Simulation summary

At the r2SCAN meta-GGA level, mayenite electride (Ca6Al7O16) shows a theoretical band gap Eg of 0.0 eV.
At the G0W0 with spin-orbit coupling level, BiRhS [P2_13, no. 198] shows a theoretical band gap Eg of 0.8 eV.